DFT results

[DFT-r2SCAN] Hf3Ba4O10 in No. 139, at T = 300 K: 50% thermal conductivity accumulation frequency = 69 1/cm, 90% thermal conductivity accumulation frequency = 301 1/cm
[DFT-r2SCAN] NdRbP4O12 in No. 15, at T = 600 K: 50% thermal conductivity accumulation frequency = 52 1/cm, 90% thermal conductivity accumulation frequency = 532 1/cm
[DFT-r2SCAN] WHfCaO6 in No. 163, at T = 600 K: 50% thermal conductivity accumulation frequency = 57 1/cm, 90% thermal conductivity accumulation frequency = 204 1/cm
[DFT-r2SCAN] InAuS2 in No. 194, at T = 600 K: 50% thermal conductivity accumulation frequency = 40 1/cm, 90% thermal conductivity accumulation frequency = 106 1/cm
[r2SCAN+U] kieserite-type NiSeO4·H2O, at T = 300 K: 50% thermal conductivity accumulation frequency = 59 1/cm, 90% thermal conductivity accumulation frequency = 154 1/cm
[DFT-r2SCAN] Ag2CaBaP2 in No. 164, at T = 300 K: 50% thermal conductivity accumulation frequency = 55 1/cm, 90% thermal conductivity accumulation frequency = 118 1/cm
[DFT-r2SCAN] Mg2GeSe4 in Pnma, at 600 K: 50% thermal conductivity accumulation frequency = 42 1/cm, 90% thermal conductivity accumulation frequency = 88 1/cm
[r2SCAN+U] CrErTeO6 in No. 163, at T = 300 K: 50% thermal conductivity accumulation frequency = 70 1/cm, 90% thermal conductivity accumulation frequency = 206 1/cm
[DFT-r2SCAN] SnZn2O4 in No. 91, at T = 300 K: 50% thermal conductivity accumulation frequency = 49 1/cm, 90% thermal conductivity accumulation frequency = 89 1/cm
[r2SCAN+U] MoPO4F in No. 12, at T = 300 K: 50% thermal conductivity accumulation frequency = 77 1/cm, 90% thermal conductivity accumulation frequency = 203 1/cm
[r2SCAN+rVV10] CdK4As2 in No. 166, at T = 300 K: 50% thermal conductivity accumulation frequency = 31 1/cm, 90% thermal conductivity accumulation frequency = 77 1/cm
[r2SCAN+rVV10] matlockite-type BaBrF in No. 129, at T = 300 K: 50% thermal conductivity accumulation frequency = 55 1/cm, 90% thermal conductivity accumulation frequency = 106 1/cm
[DFT-r2SCAN] Th3N4 in No. 166, at T = 600 K: 50% thermal conductivity accumulation frequency = 50 1/cm, 90% thermal conductivity accumulation frequency = 310 1/cm
[r2SCAN+U] AlCrW2O8 in P2/c, at 600 K: 50% thermal conductivity accumulation frequency = 74 1/cm, 90% thermal conductivity accumulation frequency = 262 1/cm
[r2SCAN+rVV10] ZnMgSe2 in No. 160, at T = 300 K: 50% thermal conductivity accumulation frequency = 51 1/cm, 90% thermal conductivity accumulation frequency = 95 1/cm
[r2SCAN+U] MnOF in No. 74, at T = 600 K: 50% thermal conductivity accumulation frequency = 89 1/cm, 90% thermal conductivity accumulation frequency = 343 1/cm
[DFT-r2SCAN] RuAlBa2O6 in No. 166, at T = 600 K: 50% thermal conductivity accumulation frequency = 61 1/cm, 90% thermal conductivity accumulation frequency = 268 1/cm
[r2SCAN+U] orthorhombic LuFeO3 in Pnma, at 600 K: 50% thermal conductivity accumulation frequency = 59 1/cm, 90% thermal conductivity accumulation frequency = 293 1/cm
[DFT-r2SCAN] ScYO2Te in No. 11, at T = 600 K: 50% thermal conductivity accumulation frequency = 59 1/cm, 90% thermal conductivity accumulation frequency = 298 1/cm
[DFT-r2SCAN] γ-Ge3N4, at T = 300 K: 50% thermal conductivity accumulation frequency = 80 1/cm, 90% thermal conductivity accumulation frequency = 214 1/cm
[DFT-r2SCAN] Al2SrSiO3N2 in No. 19, at T = 600 K: 50% thermal conductivity accumulation frequency = 113 1/cm, 90% thermal conductivity accumulation frequency = 579 1/cm
[r2SCAN+rVV10] As2OS2 in No. 1, at T = 300 K: 50% thermal conductivity accumulation frequency = 38 1/cm, 90% thermal conductivity accumulation frequency = 299 1/cm
[r2SCAN+rVV10] Nb2MnS6 in No. 12, at T = 600 K: 50% thermal conductivity accumulation frequency = 60 1/cm, 90% thermal conductivity accumulation frequency = 161 1/cm
[DFT-r2SCAN] D022 Al3Ta, at T = 300 K: 50% thermal conductivity accumulation frequency = 116 1/cm, 90% thermal conductivity accumulation frequency = 277 1/cm
[DFT-r2SCAN] Pd4Se in No. 114, at T = 300 K: 50% thermal conductivity accumulation frequency = 41 1/cm, 90% thermal conductivity accumulation frequency = 115 1/cm
[DFT-r2SCAN] GdLiO2 in No. 62, at T = 300 K: 50% thermal conductivity accumulation frequency = 51 1/cm, 90% thermal conductivity accumulation frequency = 151 1/cm
[r2SCAN+rVV10] SbTeI in No. 12, at T = 300 K: 50% thermal conductivity accumulation frequency = 32 1/cm, 90% thermal conductivity accumulation frequency = 122 1/cm
[DFT-r2SCAN] GeSi3 in No. 115, at T = 300 K: 50% thermal conductivity accumulation frequency = 62 1/cm, 90% thermal conductivity accumulation frequency = 163 1/cm
[DFT-r2SCAN] GaIrTiMg in No. 216, at T = 600 K: 50% thermal conductivity accumulation frequency = 73 1/cm, 90% thermal conductivity accumulation frequency = 144 1/cm
[DFT-r2SCAN] PbSr2F6 in No. 71, at T = 300 K: 50% thermal conductivity accumulation frequency = 39 1/cm, 90% thermal conductivity accumulation frequency = 174 1/cm
[DFT-r2SCAN] NbCa2N3 in No. 36, at T = 300 K: 50% thermal conductivity accumulation frequency = 77 1/cm, 90% thermal conductivity accumulation frequency = 196 1/cm
[r2SCAN+rVV10] Ga2TeSe2 in No. 109, at T = 300 K: 50% thermal conductivity accumulation frequency = 23 1/cm, 90% thermal conductivity accumulation frequency = 101 1/cm